With SCAN+rVV10, we obtain for orthorhombic ZnPd$_2$Ca$_2$ (Immm) a density of states within about 0.2 eV of the Fermi level of 0.373 states/eV per atom. Calculations on Cu3Au-type Ni$_3$Mn (uniaxial strain ε = +2% along [001]) with DFT (r2SCAN) yield a lowest optical phonon at the zone centre (negative if imaginary) of 207.9 cm⁻¹. With DFT (r2SCAN), we obtain for hexagonal NiHf$_6$Ge$_2$ (P$\bar{6}$2m) (uniaxial strain ε = +1% along [0001]) a lowest optical phonon at the zone centre (negative if imaginary) of 98.01 cm⁻¹. With HISS, we obtain for cubic hafnium(IV) nitride a lowest optical phonon at the zone centre (negative if imaginary) of 96.89 cm⁻¹. Calculations on triclinic In$_2$ZnS$_2$TeSe (P1) with MACE-MPA-0 (machine-learned potential) yield a shear modulus (Hill average) of 16.88 GPa, a Young's modulus (Hill average) of 43.23 GPa, a highest zone-centre vibration of the computed cell of 290.8 cm⁻¹, an energy of mixing from ZnIn2S2Se2 and ZnIn2S2Te2 in the P1 structure of 2.128 meV/atom, a Poisson's ratio (Hill average) of 0.281 and a longitudinal speed of sound in a polycrystal of 3.436 km/s. With DFT (r2SCAN), we obtain for NiAs-type SnIr (P6$_3$/mmc) ((11$\bar{2}$0) plane strained biaxially by +1%) a strain normal to the (11-20) plane of -1.333 %. Calculations on orthorhombic barium metaniobate (BaNb$_2$O$_6$) (Pbam) with DFT (r2SCAN) yield a formation energy of -3.12 eV/atom. Calculations on tetragonal Be$_5$Se$_2$Te$_3$ (I$\bar{4}$m2) (P = 6 GPa) with PET-OMat-S (machine-learned potential) yield a volume of 18.9 Å³/atom. With evGW@r2SCAN, we obtain for tetragonal IrSr$_2$H$_5$ (I4mm) (uniaxial [001] strain of +3.6%, laterally clamped) a calculated band gap of 1.97 eV. Calculations on orthorhombic Ga$_5$ZnHf$_2$ (Cmmm) with DFT (r2SCAN) yield a density of 9.543 g/cm³, a mean distance to the nearest neighbour of 2.722 Å, a lattice constant a of 5.485 Å, a lattice constant b of 8.930 Å, a lattice constant c of 5.478 Å and a mean distance from Ga to its 12 nearest neighbours of 2.885 Å. Calculations on Ca2AlNbO6 (Fm-3m) with hybrid DFT (HSE06) yield a volume of 11.2 Å³/atom. With r2SCAN+rVV10, we obtain for tetragonal ZrScMg (P4/nmm) a density of states within about 0.2 eV of the Fermi level of 0.831 states/eV per atom.